Calculated properties

compound	symmetry	system	theory	remark	result
WMo₄Al	P-1	-	HISS	-	electronic density of states near the Fermi level (within about 0.4 eV) 0.382 states/eV per atom
Pb₂CdTe₃	Immm	neutral vacancy on the Pb sublattice, 30-atom cell, from the pure elements	SevenNet-l3i5 (machine-learned potential)	-	formation enthalpy 0.92 eV
NpCl₃(0001) surface	P6₃/m	6.3 Å film	DFT-r2SCAN	doubtful: it includes the strain energy of another functional's geometry	specific surface energy 0.39 J/m²
TiAl3	I4/mmm	Mg substituting for Ti (site 1 of 2), 25% Mg	HISS	-	electronic density of states near the Fermi level (within about 0.4 eV) 0.323 states/eV per atom
NiWO4	P2/c	Ga substituting for W, 1 in 4	SOGGA	not the ground state	cell spin magnetic moment 5.002 μB; maximum spin magnetic moment on a single atom 1.429 μB
HfZr₄TiSi₄	P4/m	neutral Ti-on-Zr antisite defect, 30-atom cell, from the pure elements	SCAN+rVV10	doubtful: it includes the strain energy of another functional's geometry	formation enthalpy 0.59 eV
Pb₂CdI₆	P-31m	-	PET-OMAD-S+D3(BJ) (machine-learned potential)	-	K0 19 GPa
Ta₃Nb₅	Im-3m	-	SOGGA	-	E_f 0.00 eV atom⁻¹
Ba₄MgIn(110) surface	P4/mmm	6.0 Å film	DFT-HSE06	doubtful: it includes the strain energy of another functional's geometry	specific surface energy 0.36 J/m²
LaOH	R-3m	neutral vacancy on the La sublattice, 24-atom cell, from the pure elements	DFT-PBEsol	-	formation enthalpy 10.22 eV
LuFeNO	P4/mmm	-	DFT-PBEsol	-	polycrystalline P-wave velocity 5.778 km/s; transverse sound velocity vt of the polycrystalline aggregate 3.349 km/s; θD from elastic constants 491.2 K
WRu₅Si₄	P4/mmm	-	r²SCAN+SOC	doubtful	electronic density of states near the Fermi level (within about 0.4 eV) 0.246 states/eV per atom